Computed values

According to DFT (LDA), NiAs-type SnCu(10-10) (thickness t = 10.7 Å) (remark: doubtful) has an electronic density of states near the Fermi level (within about 0.2 eV) of 0.418 states/eV per atom.
At the DFT-PBEsol level, ordered W0.5Mo0.5(010) (No. 25) (thickness t = 15.6 Å) (remark: doubtful) shows an electronic density of states near the Fermi level (within about 0.2 eV) of 0.708 states/eV per atom.
At the DFT-PBE level, CrZn2Te3 (No. 44) shows an electronic density of states near the Fermi level (within about 0.2 eV) of 0.422 states/eV per atom, a spin polarization around the Fermi energy of 100 % and a largest local magnetic moment (spin contribution) of 3.628 μ_B.
At the DFT-PBE level, ordered NiGe0.5Si0.5(110) (No. 25) (thickness t = 6.9 Å) shows an electronic density of states near the Fermi level (within about 0.2 eV) of 0.374 states/eV per atom.
According to PBE+rVV10L, a (110) film of NaBi (slab thickness ca. 12 Å, Miller indices {100} in the underlying cubic lattice, Ag substitution at the outermost Na positions) (remark: doubtful) has an electronic density of states near the Fermi level (within about 0.2 eV) of 0.567 states/eV per atom.
According to DFT-PBE, platinum dibismuthide(100) (No. 139) (thickness t = 8.5 Å) has an electronic density of states near the Fermi level (within about 0.2 eV) of 0.555 states/eV per atom.
At the DFT-PBEsol level, the (10-10) surface of PtPdSi (P-62m) (22.2 Å film) shows an electronic density of states near the Fermi level (within about 0.2 eV) of 0.221 states/eV per atom.
According to DFT (LDA), alpha-NaHg(001) (thickness t = 10.7 Å) has an electronic density of states near the Fermi level (within about 0.2 eV) of 0.382 states/eV per atom.
According to DFT-r2SCAN, YHg(110) (No. 221) (thickness t = 7.8 Å) has an electronic density of states near the Fermi level (within about 0.2 eV) of 0.905 states/eV per atom.
At the rSCAN level, hexagonal tantalum diboride(11-20) (thickness t = 7.7 Å) shows an electronic density of states near the Fermi level (within about 0.2 eV) of 0.228 states/eV per atom.
At the DFT-PBE level, hcp Tb (P63/mmc) (remark: not the ground state) shows an electronic density of states near the Fermi level (within about 0.2 eV) of 5.974 states/eV per atom, a spin polarization around the Fermi energy of -68.48 % and a largest local magnetic moment (spin contribution) of 5.725 μ_B. Measurements on it find an ordered moment of 9.5 μB (hcp, for Tb, neutron diffraction).
At the DFT (LDA) level, TiCuAl2 (Pmn21) shows an electronic density of states near the Fermi level (within about 0.2 eV) of 0.512 states/eV per atom.
At the DFT-r2SCAN level, CuAl2-type Zr2Fe(101) (thickness t = 8.3 Å) shows an electronic density of states near the Fermi level (within about 0.2 eV) of 1.139 states/eV per atom.
According to DFT-PBE, aluminium antimonide (No. 119) has an electronic density of states near the Fermi level (within about 0.2 eV) of 0.387 states/eV per atom and an average Fermi velocity of 11.65 10⁵ m/s.
At the PBE+rVV10L level, MoReS2Te2 (No. 8) shows an electronic density of states near the Fermi level (within about 0.2 eV) of 0.438 states/eV per atom.
At the optB86b-vdW level, TaWSi4 (No. 65) shows an electronic density of states near the Fermi level (within about 0.2 eV) of 0.239 states/eV per atom.